DFT results

Compound  Space group  Functional  Result
CoPt3O6  Cmmm  r2SCAN, Reuss's bound at 300 K  r2SCAN Reuss-averaged bulk modulus at 300 K 213.2 GPa
Y3O4Br  Cmcm  r²SCAN  cell volume per atom 17.3 A^3/atom
Sr2AuTaO6  P21/m  G0W0 from r2SCAN  calculated difference between the direct and fundamental G0W0 band gaps without excitonic effects 0.00 eV
Th2AlH4  I4/mcm  r²SCAN  calculated energy gap 0.00 eV